DFT results

According to r2SCAN+rVV10, the reaction Bi (adatom) + Si (top layer) → Bi (top layer) + Si (adatom) (incorporation of an adatom) on clean Si(001)-2×1, strained by −1.5% in its plane (2.29 nm² cell) (remark: not checked against measurements) has an E_inc (negative = favorable) of -0.16 eV.
According to RPBE//r2SCAN+rVV10, the reaction Mg (adatom) + Ga (top layer) → Mg (top layer) + Ga (adatom) (incorporation of an adatom) on clean GaN(10-10) surface (1.32 nm² slab cell) (remark: not checked against measurements) has an E_inc (negative = favorable) of -1.04 eV.
According to RPBE//r2SCAN+rVV10, the reaction C (adatom) + Si (top layer) → C (top layer) + Si (adatom) (incorporation of an adatom) on clean Si(001)-(2×1) surface (2.36 nm² slab cell) (remark: not checked against measurements) has an E_inc (negative = favorable) of -0.63 eV.
At the RPBE//r2SCAN+rVV10 level, the reaction Ge (adatom) + Si (top layer) → Ge (top layer) + Si (adatom) (incorporation of an adatom) on clean Si(001)-2×1 at an in-plane strain of +3.0% (2.51 nm² slab cell) (remark: not checked against measurements; includes a change in the dimers' buckling and spins) shows an E_inc (negative = favorable) of 0.05 eV.